crystal; space group; system; method; density of states N(E) averaged over approximately EF ± 0.2 eV [states/eV per atom]; strain energy per atom [meV atom⁻¹]; shear component of the stress tensor [GPa]
ordered Ge₀.₁₂₅Si₀.₈₇₅; No. 146; shear strain of +1.12% between the [11̄00] and [0001] directions; PBEsol; 0.127; 0.439; 0.674